DFT results

Sr3YZn4 (P4/mmm, no. 123)
functional: r2SCAN
permittivity at 633 nm (ε1): -5.2
permittivity at 633 nm (ε2): 11

TlZnCrCl6 (P312, no. 149)
functional: r2SCAN+U+rVV10
mean Bader basin volume (Tl): 32.9 Å³
mean Bader basin volume (Zn): 10.2 Å³
mean Bader basin volume (Cr): 9.1 Å³
mean Bader basin volume (Cl): 29.0 Å³